## C in Fd-3m, ordered alloy with N substituting for 1 of 16 C atoms, neutral C15N cell of symmetry R3m, in shear on (111) along [11-2], other stresses relaxed
r2SCAN results
remark: the cell distorts with no load, and only one orientation of that was followed
separation of the carbon–nitrogen neighbours most extended by the load when sheared to 0% strain: 1.474 Å
separation of the carbon–nitrogen neighbours most extended by the load when sheared to 1.4% strain: 1.480 Å
separation of the carbon–nitrogen neighbours most extended by the load when sheared to 3.5% strain: 1.490 Å
separation of the carbon–nitrogen neighbours most extended by the load when sheared to 5.2% strain: 1.499 Å
separation of the carbon–nitrogen neighbours most extended by the load when sheared to 6.1% strain: 1.505 Å
separation of the carbon–nitrogen neighbours most extended by the load when sheared to 7% strain: 1.510 Å